{"compound": "Mg4HgS5", "space_group": "I4/m", "method": "r2SCAN", "mean surface energy of the equilibrium morphology [J/m^2]": 0.428, "dominant facet family's share of the equilibrium crystal shape (ECS) area [%]": 66, "equilibrium morphology flatness": 1, "Wulff shape elongation": 1.07, "Wulff crystal sphericity": 0.81, "formation energy E_f of 5 nm NPs [eV per atom]": -1.246}
{"compound": "Mg3ZnS4", "space_group": "Pmn21", "method": "r2SCAN", "mean surface energy of the equilibrium morphology [J/m^2]": 0.668, "equilibrium morphology flatness": 1.08, "formation energy E_f of 5 nm NPs [eV per atom]": -1.357}
{"compound": "Tl2Cu2SnS4", "space_group": "Ibam", "method": "PBEsol", "mean surface energy of the equilibrium morphology [J/m^2]": 0.224, "dominant facet family's share of the equilibrium crystal shape (ECS) area [%]": 26, "equilibrium morphology flatness": 1.33, "Wulff shape elongation": 1.09, "Wulff crystal sphericity": 0.92, "formation energy E_f of 5 nm NPs [eV per atom]": -0.273}
{"compound": "Sc6AsS3", "space_group": "C2/m", "method": "r2SCAN", "mean surface energy of the equilibrium morphology [J/m^2]": 0.78, "dominant facet family's share of the equilibrium crystal shape (ECS) area [%]": 67, "equilibrium morphology flatness": 1.003, "Wulff shape elongation": 1.02, "Wulff crystal sphericity": 0.81, "formation energy E_f of 5 nm NPs [eV per atom]": -1.411}
{"compound": "Sc5ZrN4", "space_group": "C2/m", "method": "r2SCAN", "mean surface energy of the equilibrium morphology [J/m^2]": 1.287, "equilibrium morphology flatness": 1.16, "Wulff shape elongation": 1, "Wulff crystal sphericity": 0.81, "formation energy E_f of 5 nm NPs [eV per atom]": -1.529}
{"compound": "K2NaFeO3", "space_group": "C2/m", "method": "r2SCAN", "mean surface energy of the equilibrium morphology [J/m^2]": 0.48, "dominant facet family's share of the equilibrium crystal shape (ECS) area [%]": 45, "equilibrium morphology flatness": 1.581, "Wulff shape elongation": 1.21, "Wulff crystal sphericity": 0.84, "formation energy E_f of 5 nm NPs [eV per atom]": -1.559}
{"compound": "G-phase Ti6Ni16Si7", "method": "PBEsol", "mean surface energy of the equilibrium morphology [J/m^2]": 2.526, "dominant facet family's share of the equilibrium crystal shape (ECS) area [%]": 53, "equilibrium morphology flatness": 1, "Wulff shape elongation": 1, "Wulff crystal sphericity": 0.97, "formation energy E_f of 5 nm NPs [eV per atom]": -0.542}
{"compound": "Cu2ZrTe3", "space_group": "C2/m", "method": "PBEsol", "mean surface energy of the equilibrium morphology [J/m^2]": 0.336, "dominant facet family's share of the equilibrium crystal shape (ECS) area [%]": 44, "equilibrium morphology flatness": 1.69, "Wulff shape elongation": 1.5, "Wulff crystal sphericity": 0.80, "formation energy E_f of 5 nm NPs [eV per atom]": -0.423}
{"compound": "Ni7Cu2", "space_group": "P-3m1", "method": "r2SCAN", "mean surface energy of the equilibrium morphology [J/m^2]": 1.963, "equilibrium morphology flatness": 1.21, "Wulff shape elongation": 1, "Wulff crystal sphericity": 0.90, "formation energy E_f of 5 nm NPs [eV per atom]": 0.187}
{"compound": "MnP-type NiSi", "method": "PBEsol", "mean surface energy of the equilibrium morphology [J/m^2]": 1.98, "dominant facet family's share of the equilibrium crystal shape (ECS) area [%]": 30, "equilibrium morphology flatness": 1.05, "Wulff shape elongation": 1.07, "Wulff crystal sphericity": 0.96, "formation energy E_f of 5 nm NPs [eV per atom]": -0.407}
{"compound": "CsZnF4", "space_group": "P4/mmm", "method": "r2SCAN", "mean surface energy of the equilibrium morphology [J/m^2]": 0.27, "dominant facet family's share of the equilibrium crystal shape (ECS) area [%]": 33, "equilibrium morphology flatness": 1.11, "Wulff shape elongation": 1, "Wulff crystal sphericity": 0.92, "formation energy E_f of 5 nm NPs [eV per atom]": -2.322}
{"compound": "Sc3AlO6", "space_group": "Ia-3", "method": "r2SCAN", "mean surface energy of the equilibrium morphology [J/m^2]": 1.09, "dominant facet family's share of the equilibrium crystal shape (ECS) area [%]": 100, "equilibrium morphology flatness": 1, "Wulff shape elongation": 1, "Wulff crystal sphericity": 0.85, "formation energy E_f of 5 nm NPs [eV per atom]": -3.553}